| Formula | Space group | Method | Remark | Formation energy [eV/atom] | measured |
|---|---|---|---|---|---|
| SnS | Cmc21 | rVV10 | - | -0.62 | SnS (Pnma): formation enthalpy -100 kJ/mol (298 K) |
| gold tin antimonide (AuSn4Sb) | C2/c | DFT-PBEsol | - | -0.04 | - |
| Zn3CdGe2Pb2As8 | C2 | PET-MAD-S 1.6 (machine-learned potential) | - | -0.15 | - |
| KLi2As | Pmmn | DFT-r2SCAN | - | -0.71 | - |
| intermetallic Zr4CoNi | I422 | SevenNet-0 (machine-learned potential) | - | -0.28 | - |
| copper tantalum niobium antimonide (CuTaNbSb3) | I2_12_12_1 | DFT-r2SCAN | - | -0.14 | - |
| intermetallic Fe3GaAl | R-3m | rVV10 | doubtful: it includes the strain energy of another functional's geometry | -0.11 | - |
| Si2C | P2/m | MACE-MPA-0 (machine-learned potential) | - | 0.20 | - |
| intermetallic NiAg2Al4 | I4mm | DFT-HSE06 | doubtful: it includes the strain energy of another functional's geometry | -0.17 | - |
| Ag2HgSiS3Se | Cm | SCAN+rVV10 | doubtful: it includes the strain energy of another functional's geometry | -0.38 | - |
| intermetallic TiPdNiAl | F-43m | SevenNet-l3i5 (machine-learned potential) | - | -0.68 | - |
| thallium cobalt bismuth chloride (TlCoBiCl6) | P312 | r2SCAN+rVV10 | doubtful: it includes the strain energy of another functional's geometry | -1.14 | - |
| Zn6Te5S | P31m | OFR2 | doubtful: it includes the strain energy of another functional's geometry | -0.53 | - |
| Fe3As | P63/mmc | DFT-HSE06 | doubtful: it includes the strain energy of another functional's geometry | -0.11 | - |
| lanthanum aluminum silicide (La2AlSi) | Pmc2_1 | DFT (LDA) | doubtful: it includes the strain energy of another functional's geometry | -0.56 | - |
| titanium palladium silicide (TiPdSi2) | P4/mmm | DFT-PBEsol | - | -0.61 | - |